DFT results

With HSE06 on r2SCAN geometries, we obtain for an O atom (neighbours Zn at 1.86 Å (which has 4 O), Zn at 1.86 Å (5 O), In at 2.07 Å (6 O); 2.75 Å from the defect) at interstitial H (charge -1; as H on metal; nearest metals Zn at 1.6 Å, In at 1.9 Å, In at 3.0 Å, Zn at 3.3 Å and Zn at 3.3 Å) in amorphous In-Ga-Zn-O (In:Ga:Zn = 2:2:1) (remark: such values missed their lab check; a learned potential made the glass; usually not the lowest form at this charge; includes a lasting rearrangement of the glass) a ¹⁷O quadrupole coupling constant (C_Q) of 4.60 MHz and an asymmetry parameter of the nuclear quadrupole interaction of 0.51.
Calculations on an As dopant on an O site in baddeleyite (zirconia) (site symmetry label 4e, neighbours 3 Zr and 1 O, mean separation 2.21 Å, best-case growth environment, elemental-referenced chemical potentials of -0.21 eV (As) and -4.39 eV (O)) with r2SCAN with HSE06 band edges (remark: not checked against measurements) yield an energy of formation for net charge +3 with the electron chemical potential at the VBM of -4.30 eV, an energy of formation for net charge +2 with the electron chemical potential at the VBM of -1.52 eV, an energy of formation for net charge +1 with the electron chemical potential at the VBM of 1.06 eV, an energy of formation for net charge 0 with the electron chemical potential at the VBM of 4.55 eV, an energy of formation for net charge -1 with the electron chemical potential at the VBM of 7.89 eV and a defect formation energy at mid-gap of 3.51 eV.
Calculations on a free-standing (100) slab, 1.04 nm thick, of RuAl (ruthenium aluminide) (space group Pm-3m) (thickness 7 atomic layers, two Al-terminated surfaces, plus an ordered top-side O adlayer, areal density 5.6 at./nm², T = 300 K, I ∥ [010]) with PBEsol on rescaled r2SCAN geometries (remark: not checked against measurements) yield a width-normalized ballistic conductance at ΔEF = -0.2 eV of 10.8 G₀/nm, a width-normalized ballistic conductance at ΔEF = -0.1 eV of 9.68 G₀/nm, a width-normalized ballistic conductance at ΔEF = +0.1 eV of 8.39 G₀/nm and a width-normalized ballistic conductance at ΔEF = +0.2 eV of 7.57 G₀/nm.
Calculations on the reaction Ni(iPr-dad)* → Ni(CH3CH(CH3)NCHCNCH(CH3)CH3)* + H* on Si-terminated NiSi2(111) (iPr-dad: 1,4-diisopropyl-1,4-diazabutadiene) with r2SCAN+rVV10//rev-vdW-DF2 (remark: the same calculation in rev-vdW-DF2 missed its lab check) yield an activation barrier relative to the adsorbed reactant of 1.25 eV.
With r2SCAN, we obtain for a Ga atom (bonded to 5 O; 3.96 Å from the defect) at an O vacancy (charge +2; the missing O was bonded to 4 In; nearest metals In at 2.3 Å, In at 2.3 Å, In at 2.6 Å, In at 2.6 Å and In at 3.3 Å) in amorphous In-Ga-Zn-O (In:Ga:Zn = 4:2:3) (remark: such values missed their lab check; a learned potential made the glass) a ⁷¹Ga quadrupole coupling constant (C_Q) of 13.5 MHz and an asymmetry parameter of the nuclear quadrupole interaction of 0.73.
Calculations on one Ar atom in non-crystalline Si2N2O (single-cell bottleneck in a ring containing 5 silicon, 4 nitrogen and 1 oxygen atoms, center-to-nearest-atom distance 1.82 Å in the pristine glass, closest approach 2.37 Å between Ar and O) with r2SCAN+rVV10 (remark: a learned potential made the glass) yield a diffusion jump length λ of 6.3 Å, a largest net atomic displacement in the glass network on barrier crossing of 0.2 Å, a single-hop migration barrier from the shallower site (coarser settings) of 4.33 eV and a diffusion barrier of that individual hop from its more stable site, with coarser settings of 5.48 eV.
Calculations on the etch step (*O)Si(OH)3 + H2O(g) + H2O(g) → *OH + H2O(g) + Si(OH)4(g) (H2O breaking the last Si-O back bond, with a second H2O as the proton's relay; once the site has reacted with 1 H2O) on hydroxylated α-quartz SiO2(0001) (9.7 geminal silanols/nm²) (in-plane cell area of 1.44 nm²) with r2SCAN+rVV10 (remark: not checked against measurements; a better way to the gas may need less) yield an energy change on desorption of both gaseous product molecules of 2.31 eV.
With rev-vdW-DF2, we obtain for a 6-atom Ni cluster on graphene (unreacted with the surface) (remark: the same calculation in r2SCAN+rVV10 missed its lab check; the program warned about an electronic state) an energy of the heaped or upright form less the flat-lying form of -1.35 eV.
Calculations on an O atom (bonded to 1 In and 2 Ga at 1.92 to 2.14 Å) in a-InGaZnO4 obtained at a quenching rate of 270 K ps⁻¹ (quenched, defect-free, sample ID 2) with HSE06 on r2SCAN geometries (remark: such values missed their lab check; a learned potential made the glass; the sign means little, as η is near 1) yield a ¹⁷O quadrupole coupling constant (C_Q) of -3.47 MHz.
Calculations on gaseous SnF4 (name: tin tetrafluoride) with binary-encounter-Bethe (BEB) theory on Hartree-Fock orbitals with an ωB97M-V threshold yield a maximum total EI cross section of 6.56 Å².
With r2SCAN+rVV10, we obtain for a free-standing (-101) film of 8 cation layers cut from monoclinic (P21/c) Hf0.5Zr0.5O2 (Hf and Zr in alternate planes, with 1 × (O added as a peroxide) on each face per 35 Å² cell) (remark: not checked against measurements) a d_1,2 (cation layers numbered from the higher-E_vac surface) of 1.834 Å, a d_2,3 (cation layers numbered from the higher-E_vac surface) of 2.026 Å, a d_3,4 (cation layers numbered from the higher-E_vac surface) of 1.995 Å, a d_4,5 (cation layers numbered from the higher-E_vac surface) of 1.966 Å, a d_5,6 (cation layers numbered from the higher-E_vac surface) of 2.020 Å and a d_6,7 (cation layers numbered from the higher-E_vac surface) of 1.995 Å.
With r2SCAN+rVV10 in VASP, we obtain for a coherently strained Fe film on bare TiC(100) (remark: this method missed its lab check on wetting) a per-atom atomization energy of the first adsorbed monolayer, to free atoms and the bare substrate of 3.94 eV.
With r2SCAN+rVV10//rev-vdW-DF2, we obtain for Ir(cyclo[C(CH2)CHCHCHCH])(cod)* dissociation on Ir(211) (yielding Ir(cod)* + cyclo[C(CH2)CHCHCHCH]*) (cod: 1,5-cyclooctadiene) (remark: the same calculation in rev-vdW-DF2 missed its lab check) an activation barrier relative to the adsorbed reactant of 0.42 eV.
Calculations on wurtzite Ga0.75Sc0.25N alloyed with Y at 4.17% of the cation sites (no applied stress, one SQS realization with cell contents Ga34Sc12Y2N48, uniformly poled (one domain)) with PBEsol (remark: not checked against measurements) yield a second-order elastic constant C11 of 273 GPa, a second-order elastic constant C12 of 135 GPa, a second-order elastic constant C13 of 116 GPa, a second-order elastic constant C33 of 232 GPa and a second-order elastic constant C44 of 72 GPa.
Calculations on the reaction Ti(CH3CH(CH3)O)2(NH)* + H* → Ti(CH3CH(CH3)O)(NH)* + CH3CH(CH3)OH* on N/Ti-terminated TiN(100) with harmonic transition-state theory on rev-vdW-DF2 (remark: this method missed its lab check on barriers; the saddle is only one stage's, and another may be higher; a lower minimum than the products' lies just after the saddle; DFT didn't follow the whole path) yield a log10 of the site-normalized backward rate constant in s⁻¹ at unit coverages, 300 °C of 11.0.
With r2SCAN-D4/SMD//B3LYP-D4 with no outer waters, we obtain for the complexation reaction [NbO(O2)(OH)(H2O)3] + H2O2 ⇌ [Nb(O2)2(OH)(H2O)3] + H2O in aqueous medium (ligand, in any protonation state: peroxide) (remark: not checked against measurements, and ωB97M-V/SMD's mean absolute error on binding constants is 8.1 log units) a log K at 25 °C of 5.1.
Calculations on Ni_Ge at the 30° Shockley partial in Ge (germanium) (space group Fd-3m) (Burgers vector 1/6⟨112⟩, line along ⟨110⟩, glide plane (111), core structure: glide set, with its core atoms paired along the line, one defect per 16.1 Å of line) with HSE06 on r2SCAN geometries (remark: the same calculation in r2SCAN missed its lab check in Si; an electronic state is unsure) yield a binding energy to the dislocation (positive = attractive) at a Fermi level 0.11 eV above the VBM of 0.91 eV and a binding energy to the dislocation (positive = attractive) at a Fermi level 0.61 eV above the VBM of 0.94 eV.
With DD-r2SCAN, we obtain for a Pd dopant on a Mg site in MgO (magnesium oxide) (space group Fm-3m) (most favourable atomic arrangement for each defect charge) (remark: the supercell may bias an open shell's anisotropy; not checked against measurements) an isotropic elastic dipole in charge state 0 (positive for lattice expansion) of 6.4 eV.
With r2SCAN, we obtain for a La dopant on a Ge site in zincblende GeSi (space group F-43m) (chemically ordered cell, net defect charge -1, La relaxes to a quasi-interstitial position next to its vacated site) (remark: rough, as an atom is too loosely held to be harmonic) an on-site IFC of La (softest axis) of 4.5 eV/Å², an intermediate principal value of the onsite force-constant tensor Φii of the lanthanum atom of 5.5 eV/Å² and a maximum principal value of the onsite force-constant tensor Φii of the lanthanum atom of 12.8 eV/Å².
Calculations on [Au(C2H4NO2)(H2O)] dissolved in water (linear, singlet, ligand bound by 1 amine N; ligand, in any protonation state: glycinate) with ωB97M-V/SMD//B3LYP-D4 with no outer waters yield an E_HOMO of -9.545 eV, an E(LUMO) (may correspond to a diffuse state) of 0.684 eV, an implicit solvation energy of -233.0 kJ mol⁻¹ and a total dipole μ_tot of 24.60 D.
Calculations on an Ag dopant on a Zn site in wurtzite zinc oxide (space group P63mc) (charge +1, spin 1, about Cs symmetry, nucleus: Zn with 4 O at 1.95 to 1.99 Å, 3.17 Å from the atom with the most spin, mean of 2 alike) with HSE06 yield a ⁶⁷Zn quadrupolar coupling constant CQ of 7.91 MHz, a nuclear quadrupole coupling asymmetry η of 0.57, a spin density integrated over the atom's Voronoi cell of 0.006 electrons, a spin-up minus spin-down s occupation in the atom's PAW sphere of -0.002 electrons, a PAW-sphere p spin population of the atom of -0.001 electrons and an integrated d spin density inside the atomic PAW sphere of 0.009 electrons.
With HSE06, we obtain for an As dopant on an Al site in wurtzite aluminum nitride (most favourable atomic arrangement for each defect charge) (remark: not checked against measurements) a change in charged-state formation energy at EF = VBM, q = +2, hydrostatic ΔV/V = -1.5% of 17 meV, a change in charged-state formation energy at EF = VBM, q = +2, hydrostatic ΔV/V = +1.5% of -15 meV, a change in defect formation energy at -2% biaxial strain in the (001) plane for charge state +2, with the Fermi level at the VBM of -338 meV, a change in defect formation energy at +2% biaxial strain in the (001) plane for charge state +2, with the Fermi level at the VBM of 354 meV, a change in defect formation energy at -1% strain under uniaxial stress along [100] for charge state +2, most favorable orientation, Fermi level at the VBM of -69 meV and a change in defect formation energy at +1% strain under uniaxial stress along [100] for charge state +2, most favorable orientation, Fermi level at the VBM of 67 meV.
With optB88-vdW//rev-vdW-DF2, we obtain for the splitting of an adsorbed H2 molecule into 2 H adatoms on H-precovered Rh(211), initial H coverage 15.0 nm⁻² (A = 1.07 nm²) (remark: the same calculation in rev-vdW-DF2 missed its lab check on clean surfaces' barriers; getting through the layer probably has a higher barrier; it binds differently on the clean surface) a ΔETS relative to the clean surface (gas-phase reference for both) of 0.58 eV.
With HSE06, we obtain for an O vacancy with added N near the interface of amorphous Al2O3 on bixbyite In2O3(001) (5.2 Å into the amorphous Al2O3 from interface 1) (remark: one site in one model; one charge is only metastable; includes a wider rearrangement of the stack; this method missed its lab check) a +2/+1 thermodynamic transition level with respect to the VBM of bixbyite In2O3 of 3.04 eV.
With RPBE//rev-vdW-DF2, we obtain for the reaction H2O* + O* → 2 OH* on Sc/Si-terminated ScSi(010) (axes c < a < b) (remark: the program warned about an electronic state; a lower minimum lies just before the saddle; the top lies below the separated reactants or products) a barrier height from the separately adsorbed reactants of -0.15 eV.
Calculations on the gas-phase dissociative ionization e⁻ + PS2 → PS⁺ + S + 2 e⁻ with ωB97M-V//ωB97X-D3(BJ) (remark: not checked against measurements) yield a thermodynamic threshold energy at 0 K of 10.97 eV.
Calculations on an isolated pair of neutral Cu and Ir atoms (lowest electronic state found, head-on collision, by centre-of-mass energy) with scalar-relativistic ωB97M-V (remark: not checked against measurements) yield a minimum interatomic separation R_min in a collision at 300 eV of 0.870 Å, a minimum interatomic separation R_min in a collision at 1000 eV of 0.656 Å and a minimum interatomic separation R_min in a collision at 3000 eV of 0.4823 Å.
With r2SCAN, we obtain for a P dopant on a B site in BN (boron nitride) (space group F-43m) a number of unpaired electrons in the +2 charge state of 0.0, a number of unpaired electrons in the +1 charge state of 1, a number of unpaired electrons in the 0 charge state of 0.0 and a local magnetic moment on the P atom in charge state +1, within its PAW sphere of 0.18 μB.
With r2SCAN+rVV10, we obtain for the reaction [C4H4N]* + HfCp(NMe2)3 → NMe2* + [C4H4N]Hf(C5H5)(NMe2)2 (HfCp(NMe2)3 = (cyclopentadienyl)tris(dimethylamido)hafnium) at a full inhibitor layer of pyrrole (bound by pyrrole + OH* → C4H4N* + H2O; 3.3 per nm²), less one molecule per cell, on non-crystalline HfO2 with 6.7 surface OH groups per square nanometer (supercell area of 1.19 nm²) (remark: not checked against measurements; from a constrained structure, not a true saddle; one patch of a glass that a learned potential made) a transition-state energy relative to the separated reactants of -0.14 eV and an activation energy from the adsorbed state of 1.24 eV.
With scalar-relativistic MP2, we obtain for a free pair of neutral boron and argon atoms (lowest-energy electronic solution found, vs. two non-interacting atoms) (remark: not checked against measurements) an interaction potential at an internuclear distance of 1.3 Å of 7.966 eV, an interaction potential at an internuclear distance of 1.4 Å of 5.489 eV, an interaction potential at an internuclear distance of 1.5 Å of 3.923 eV, an interaction potential at an internuclear distance of 1.6 Å of 2.899 eV, an interaction potential at an internuclear distance of 1.8 Å of 1.689 eV and an interaction potential at an internuclear distance of 2 Å of 1.005 eV.
With LAK ΔSCF on r2SCAN geometries, we obtain for a metal with a share of the trapped electrons at interstitial H (charge -1; with two electrons trapped on metals) in amorphous ternary oxide containing indium and gallium in a mole ratio of 3 to 1 (remark: not checked against measurements; a learned potential made the glass; most sites may ionize in a larger cell; some sites aren't minima in HSE06; some sites include a lasting rearrangement of the glass; most sites are probably less stable than at charge +1) a 1-sigma scatter of the In 3d core-electron binding energy shift (ΔCEBE) across 25 sites where the atom concerned is indium of 0.26 eV.
Calculations on Al(N(CH3)2)2(iPr-amd) adsorbed on Al-terminated θ-CuAl2(001) (iPr-amd: N,N'-diisopropylacetamidinate) with RPBE//rev-vdW-DF2 (remark: the same calculation in rev-vdW-DF2 missed its lab check) yield an adsorption energy E_ads (negative = bound) of -0.11 eV and an E_form using solid Al and CH4, NH3 and H2 gases as references of 11.62 eV.